Calculated properties

rhodium (100) substrate carrying an adsorbed layer of atomic carbon, in-plane cell area 1.16 nm²
functional: optB88-vdW//rev-vdW-DF2
remark: the surface itself rearranges
mean energy of formation per adsorbate from CH$_4$(g) and H$_2$(g) at 15.5 per nm²: 1.55 eV